First-principles data

[PBE] Ti9O [P-1, #2]: computed E_gap = 0.00 eV